Calculated properties

1. As2CuNiSr [I-4m2], (100) slab, film thickness 6.2 Å: DFT (LDA) average DOS within approximately ±0.2 eV of the Fermi level 0.559 states/eV per atom
2. GeSSe, I substitutional on Se in a sheet, 1 out of 12: DFT (LDA) (remark: doubtful: it includes the strain energy of another functional's geometry) ΔE_sub -1.0 eV